At the transition-state theory on optB88-vdW//r2SCAN+rVV10 (no better than guessing on published processes) level, the initial uptake of tricarbonyl(trimethylenemethane)ruthenium with no inhibitor on bare Cu(110) versus amorphous SiO2 with 4.1 OH per nm² (precursor at 10 Pa) (remark: r2SCAN+rVV10 missed its lab check on sticking probabilities; first steps on ideal surfaces, not a film's selectivity; one patch of a glass that a learned potential made; the reference surface relaxed to a lower form; the slab has a lower form; this approach missed its lab check on selectivity; uptake on Cu(110) may be too high) shows a log10[uptake rate on Cu(110) / uptake rate on SiO2] at 150 °C of 4.6.